Li2O [Fm-3m], (111) surface, ending in Li over O
functional: DFT (r2SCAN)
out-of-plane displacement of outer lithium atoms (positive away from the slab centre): -0.03 Å

(101) tetragonal La<sub>5</sub>Si<sub>3</sub>O surface [I4/mcm], terminated by a half layer of La, with La and Si beneath
functional: DFT (r2SCAN)
out-of-plane displacement of outer lanthanum atoms (positive away from the slab centre): -0.28 Å

(110) cubic AlW<sub>3</sub> surface [Pm-3n], terminated by a half layer of Al, with W beneath
functional: DFT (r2SCAN)
azimuthally averaged tensile surface stress: 3.8 N/m

(100) monoclinic HfCaSiO<sub>5</sub> surface [C2/c], O-terminated, with O and CaHfSiO beneath, from the bulk band edges
functional: hybrid DFT (HSE06)
electron affinity (EA): 1.33 eV

(001) orthorhombic TiInCuS<sub>4</sub> surface [Imma], terminated by a half layer of Cu, with 2 S beneath and, on the other side, terminated by a half layer of Cu, with Ti<sub>2</sub>S<sub>4</sub> beneath
functional: DFT (r2SCAN)
surface energy γ̄ (mean of top and bottom surfaces): 0.51 J m-2
mean tensile surface stress averaged over in-plane directions: 0.3 N/m

c-indium(III) oxide, W-vacancy pair (WIn–VIn)
functional: hybrid DFT (HSE06)
remark: the host may rearrange around W_In–v_In(+3); v_In(+2) can rearrange into a lower defect; the host may rearrange around v_In(+2)
binding energy (positive = bound) for Fermi level at the host's own trapped hole's level: 0.13 eV

(111) cubic CrScF<sub>6</sub> surface [Fm-3m], terminated by a half layer of Cr, with 3 F beneath
functional: r2SCAN+U
γ<sub>surf</sub>: 0.95 J m-2

rhombohedral AlGa<sub>3</sub>O<sub>6</sub> [R-3], neutral Ga vacancy (VGa), site 6c at 0 0 0.18, Ga-rich
functional: DFT (r2SCAN)
formation energy: 9.75 eV

trigonal ZnCdTe<sub>2</sub> [P3m1], Cd self-interstitial (Cd<sub>i</sub>), in the growth that favours it most
functional: r2SCAN+rVV10 with HSE06 band edges
remark: further charges may be stable
midgap formation energy: 1.65 eV

B1 lithium hydride, Pm replacing Li (PmLi)
functional: r2SCAN with HSE06 band edges
non-4f unpaired-electron count for net charge +2: 0.00
non-4f unpaired-electron count for net charge +1: 1
non-4f unpaired-electron count for net charge 0: 2

monoclinic HZO [Pc], oxygen–zirconium divacancy (VO–VZr), an ordered alloy
functional: hybrid DFT (HSE06)
remark: the host may rearrange around v_O–v_Zr(+1); the host may rearrange around v_O–v_Zr(0)
(+1/0) charge transition level above the VBM: 1.35 eV
(+1/0) charge transition level below the CBM: 4.23 eV

theta-tantalum nitride, Mn as a dilute alloying solute
functional: DFT (r2SCAN)
remark: it replaces Ta
solution enthalpy at the solid solubility limit: 0.70 eV
ΔV: -2.1 Å³ per solute atom
solute magnetic moment: 3.3 μ_B